First-principles data

P diffusion along the coincidence interface of Cu(111) with bcc Ta(110) (14:10 interface supercell, azimuthal rotation 10.2°, misfit strain of 3.1% and -2.7% taken up by Ta) was studied in GGA-PBEsol (remark: the same calculation in r2SCAN missed its lab check; an idealized interface), where its energy of the substitutional P above the most stable state of P there equals 0.00 eV, its energy of the pair of substitutional P and a vacancy on Cu sites above the most stable state of P there equals 0.26 eV and its energy of the P interstitial or interstitialcy above the most stable state of P there equals 0.04 eV.

P diffusion along the coincidence interface of Cu(111) with Ta-terminated WC-type TaN(0001) (matched at 4:3 surface cells, rotated by 30°, TaN strained by -0.6% and -0.6%) was studied in GGA-PBEsol (remark: the same calculation in r2SCAN missed its lab check; an idealized interface), where its energy of the substitutional P above the most stable state of P there equals 0.00 eV, its energy of the pair of substitutional P and a vacancy on Cu sites above the most stable state of P there equals 0.13 eV and its energy of the P interstitial or interstitialcy above the most stable state of P there equals 0.40 eV.

P migration along the Σ5 (210)[001] symmetric tilt grain boundary in fcc Rh was studied in GGA-PBEsol (remark: the same calculation in r2SCAN missed its lab check), where its energy of the substitutional P above the most stable state of P there equals 0.13 eV, its energy of the pair of substitutional P and a vacancy on Rh sites above the most stable state of P there equals 1.31 eV and its energy of the P interstitial or interstitialcy above the most stable state of P there equals 0.00 eV.